First-principles data

Calculations on Rb5CuSe3 (space group P-62m) with r2SCAN meta-GGA (remark: without LO-TO splitting) yield a highest zone-center phonon of 174 cm-1.